DFT results

- initially bare Ir(111), after adsorbing 11.8 I per nm², reaction I(g) → I(surface), 0.76 nm² cell: RPBE//r²SCAN+rVV10 (remark: r2SCAN+rVV10 missed its lab check; a rebuilt layer, which a real surface needn't reach) cumulative average reaction energy up to this coverage, starting from zero -1.34 eV